According to PBEsol on HSE06 geometries, a Ga vacancy (V_Ga) in GaN (charge -1, spin 1, about Cs symmetry, nucleus: Ga with 4 N at 1.86 to 1.98 Å, 3.85 Å from the atom with the most spin, mean of 2 alike) (remark: the isotropic part lacks core polarization) has a ⁶⁹Ga isotropic hyperfine coupling of -11.2 MHz and a ⁶⁹Ga anisotropic hyperfine parameter b (A∥ = a + 2b) of 0.81 MHz.